model Mo native-oxide surface (amorphous MoO$_3$, 4.1 OH sites/nm²) with respect to amorphous SiO$_2$ (4.1 OH sites/nm²), initial uptake of (cyclopentadienyl)tris(dimethylamido)hafnium with no inhibitor, p$_{precursor}$ = 10 Pa; transition-state theory on rev-vdW-DF2//r2SCAN+rVV10 (no better than guessing on published processes) (remark: this method missed its lab check on sticking probabilities; first steps on ideal surfaces, not a film's selectivity; one patch of a glass that a learned potential made; the slab has a lower form; this approach missed its lab check on selectivity; uptake on oxidised Mo may be too high); log10 of the uptake rate ratio, surface-oxidized Mo versus SiO$_2$, 150 °C 0.0; log10 of the uptake rate ratio, surface-oxidized Mo versus SiO$_2$, 250 °C 0.0; log10 of the uptake rate ratio, surface-oxidized Mo versus SiO$_2$, 350 °C 0.0